Calculated properties

- Li3TlP2 in I-42d: HSE calculated energy band gap 1.36 eV
- TlYF6 in P-6m2: HSE calculated energy band gap 3.63 eV
- PaB2O5 in I4_1/amd: r²SCAN calculated energy band gap 1.02 eV
- KCdAu3(CN)6 in P312: PBEsol, on the structure from r2SCAN optical dielectric constant ε_∞ (PBEsol) 3.56
- Pb in Fm-3m: r²SCAN enthalpy of formation 0.00 eV per atom
- indium pyrosilicate in C2/m, gap: HSE06, wavelength: 589, thickness: 500: an independent-particle absorption spectrum (r2SCAN, shifted to HSE06's gap) Abbe's number 54.0
- thallium(III) oxychloride in R-3m: rev-vdW-DF2 magnetic moment 0.00 μB per atom
- SrCaMg2Si2 in P4/nmm: r²SCAN magnetic moment 0.00 μB per atom
- CdZnCl4 in P2/m: HSE06+D3 calculated energy band gap 5.01 eV
- jadeite (NaAlSi2O6): GGA-PBE enthalpy of formation -2.72 eV per atom [measured: formation enthalpy = -3030.9 kJ/mol (jadeite, 298 K)]
- SmRhTe in F-43m: GGA-PBE mass density 8.75 g/cm³, E_hull (compound itself excluded from the hull) -57 meV per atom
- Li3LuF6 in P-31c: r²SCAN magnetic moment 0.00 μB per atom
- CsNiCrF6 in F-43m: GGA-PBE maximum local magnetic moment 2.46 μB, magnetization 0.43 T, energetic preference for ferromagnetism over the lowest-lying alternative ordering 16.8 meV per magnetic atom
- Co18In in R-3: r²SCAN calculated energy band gap 0.00 eV
- TlMnCrO4 in P2_1/m: r2SCAN+rVV10 (remark: the magnetic order is undecided) maximum local magnetic moment 2.55 μB, magnetization 0.37 T, energetic preference for ferromagnetism over the lowest-lying alternative ordering -14 meV per magnetic atom
- ArAs2 in P-3m1: HSE calculated smallest direct band-gap energy E_g,dir 2.76 eV